* model 2 of the a-SiO2/a-InGaZnO4 interface with a nearby O vacancy and added H, 3.4 Å into the amorphous InGaZnO4 from interface 2: HISS (remark: one site in one model; a metastable level in HSE06; the passivant doesn't stay bonded at the defect; includes a wider rearrangement of the stack; the same calculation in HSE06 missed its lab check) E_t − E_v (+2/+1), a-InGaZnO4 2.31 eV
* interstitial O near the a-Al2O3/a-InGaZnO4 interface, 3.9 Å into the amorphous InGaZnO4 from interface 1, bonded to 1 Ga + 2 O at charge +2, bonded to 1 Ga + 2 In at charge -2: TASK (remark: one site in one model; a metastable level in HSE06; the glass itself may hold the carrier; the same calculation in HSE06 missed its lab check) E_t − E_v (0/-1), a-InGaZnO4 0.58 eV, E_t − E_v (-1/-2), a-InGaZnO4 0.63 eV